{"formula": "orthorhombic CrSnO(BO3)", "sg": "Pnma", "xc": "r²SCAN+U", "nearest-neighbour B–O distance [Å]": 1.37, "nearest-neighbour Cr–O distance [Å]": 1.95, "nearest-neighbour Sn–O distance [Å]": 2.21}
{"formula": "CsRb2PuCl8", "sg": "P2/m", "xc": "r²SCAN+rVV10", "nearest-neighbour Pu–Cl distance [Å]": 2.59, "smallest chlorine–chlorine separation d_min [Å]": 2.62, "nearest-neighbour Rb–Cl distance [Å]": 3.17, "nearest-neighbour Cs–Cl distance [Å]": 3.45}
{"formula": "cubic Hf2MnRu", "sg": "Fm-3m", "xc": "r2SCAN meta-GGA", "nearest-neighbour Hf–Mn distance [Å]": 2.79, "nearest-neighbour Hf–Ru distance [Å]": 2.79}
{"formula": "monoclinic Na2PrErTe4", "sg": "P2/m", "xc": "r²SCAN+rVV10", "nearest-neighbour Er–Te distance [Å]": 3.07, "nearest-neighbour Na–Te distance [Å]": 3.17, "nearest-neighbour Pr–Te distance [Å]": 3.17}
{"formula": "orthorhombic YIr2Ge4", "sg": "Pnma", "xc": "r2SCAN meta-GGA", "nearest-neighbour Ir–Ge distance [Å]": 2.51, "nearest-neighbour Y–Ge distance [Å]": 2.92}
{"formula": "TaVNi14", "sg": "P4/mmm", "xc": "r2SCAN meta-GGA", "smallest nickel–nickel separation d_min [Å]": 2.45, "nearest-neighbour V–Ni distance [Å]": 2.50, "nearest-neighbour Ta–Ni distance [Å]": 2.51}
{"formula": "triclinic LiPu4F10", "sg": "P-1", "xc": "r²SCAN+U", "nearest-neighbour Li–F distance [Å]": 1.96, "nearest-neighbour Pu–F distance [Å]": 2.42}
{"formula": "monoclinic CsCd3Br7", "sg": "C2/m", "xc": "r²SCAN+rVV10", "nearest-neighbour Cd–Br distance [Å]": 2.67, "nearest-neighbour Cs–Br distance [Å]": 3.48}
{"formula": "tetragonal CaYMg30O32", "sg": "P4/mmm", "xc": "r2SCAN meta-GGA", "nearest-neighbour Mg–O distance [Å]": 2.03, "nearest-neighbour Y–O distance [Å]": 2.20, "nearest-neighbour Ca–O distance [Å]": 2.24}
{"formula": "monoclinic TlPb2AcBr8", "sg": "P2/m", "xc": "r²SCAN+rVV10", "nearest-neighbour Pb–Br distance [Å]": 2.95, "nearest-neighbour Ac–Br distance [Å]": 3.02, "nearest-neighbour Tl–Br distance [Å]": 3.23}
{"formula": "orthorhombic La4Bi2AsS", "sg": "Imma", "xc": "r²SCAN+rVV10", "nearest-neighbour La–As distance [Å]": 3.07, "nearest-neighbour La–S distance [Å]": 3.07, "nearest-neighbour La–Bi distance [Å]": 3.25}
{"formula": "orthorhombic Y2Mg3Cu9", "sg": "C222", "xc": "r2SCAN meta-GGA", "smallest copper–copper separation d_min [Å]": 2.43, "nearest-neighbour Mg–Cu distance [Å]": 2.57, "smallest magnesium–magnesium separation d_min [Å]": 2.57, "nearest-neighbour Y–Cu distance [Å]": 2.83}
{"formula": "monoclinic RaCoF6", "sg": "C2/m", "xc": "r²SCAN+U", "nearest-neighbour Co–F distance [Å]": 1.78, "nearest-neighbour Ra–F distance [Å]": 2.85}
{"formula": "orthorhombic CsAmCdPo3", "sg": "Cmcm", "xc": "r²SCAN+rVV10", "nearest-neighbour Cd–Po distance [Å]": 2.90, "nearest-neighbour Am–Po distance [Å]": 3.25, "nearest-neighbour Cs–Po distance [Å]": 3.85}
{"formula": "tetragonal YRh4Zn3", "sg": "P4/mmm", "xc": "r2SCAN meta-GGA", "nearest-neighbour Rh–Zn distance [Å]": 2.60, "nearest-neighbour Y–Rh distance [Å]": 2.77}
{"formula": "tetragonal URh2Si2", "sg": "I4/mmm", "xc": "r2SCAN meta-GGA", "smallest silicon–silicon separation d_min [Å]": 2.40, "nearest-neighbour Rh–Si distance [Å]": 2.41, "nearest-neighbour U–Si distance [Å]": 3.11}
{"formula": "CrHf3Se8", "sg": "R-3m", "xc": "r²SCAN+rVV10", "nearest-neighbour Cr–Se distance [Å]": 2.57, "nearest-neighbour Hf–Se distance [Å]": 2.65}
{"formula": "monoclinic Ca3Ga4Ge2", "sg": "C2/m", "xc": "r2SCAN meta-GGA", "smallest gallium–gallium separation d_min [Å]": 2.41, "nearest-neighbour Ga–Ge distance [Å]": 2.46, "nearest-neighbour Ca–Ga distance [Å]": 3.10}
{"formula": "LaCoRhAs2", "sg": "P4/nmm", "xc": "r2SCAN meta-GGA", "nearest-neighbour Co–As distance [Å]": 2.44, "nearest-neighbour Rh–As distance [Å]": 2.45, "nearest-neighbour La–Co distance [Å]": 3.20}
{"formula": "K2PuBr4Cl2", "sg": "C2/m", "xc": "r²SCAN+rVV10", "nearest-neighbour Pu–Cl distance [Å]": 2.58, "nearest-neighbour Pu–Br distance [Å]": 2.75, "nearest-neighbour K–Cl distance [Å]": 3.11}
{"formula": "MgMn3F8", "sg": "Pm-3m", "xc": "r²SCAN+U", "nearest-neighbour Mg–F distance [Å]": 2.17, "nearest-neighbour Mn–F distance [Å]": 2.23}
{"formula": "monoclinic Rb3BaPu2O9", "sg": "Cm", "xc": "r2SCAN meta-GGA", "nearest-neighbour Pu–O distance [Å]": 1.91, "nearest-neighbour Ba–O distance [Å]": 2.51, "nearest-neighbour Rb–O distance [Å]": 3.01}
{"formula": "orthorhombic Cs2AuPS4", "sg": "Pbcm", "xc": "r²SCAN+rVV10", "nearest-neighbour P–S distance [Å]": 2.01, "nearest-neighbour Au–S distance [Å]": 2.29, "nearest-neighbour Cs–S distance [Å]": 3.41}
{"formula": "monoclinic La2AlVO6", "sg": "P21/c", "xc": "r²SCAN+U", "nearest-neighbour Al–O distance [Å]": 1.90, "nearest-neighbour V–O distance [Å]": 1.98, "nearest-neighbour La–O distance [Å]": 2.40}